Simulation summary

| Formula | Symmetry | System | Functional | Remark | Isotropic ⁷³Ge hyperfine coupling a [MHz] | Axial ⁷³Ge hyperfine coupling b (A∥ = a + 2b) [MHz] |
|---|---|---|---|---|---|---|
| hexagonal germanium(IV) oxide | - | Al(Ge)-P(Ge) associate, charge +1, spin 1/2, about C1 symmetry, nucleus: Ge with 4 O at 1.72 to 1.75 Å, 3.48 Å from the atom with the most spin | DD-PBE0 on HSE06 geometries | HSE06, which gave the structure, may spread the hole too far; the isotropic part lacks core polarization | 0.89 | -0.06 |
| diamond-cubic germanium | Fd-3m | Cr(i), at the measured lattice, charge +1, spin 5/2, about Td symmetry, nucleus: Ge with 4 Ge at 2.45 to 2.51 Å and 1 Cr at 2.86 Å, 2.86 Å from the atom with the most spin, mean of 6 alike | DD-PBE0 on HSE06 geometries | the isotropic part lacks core polarization | -1.44 | -0.62 |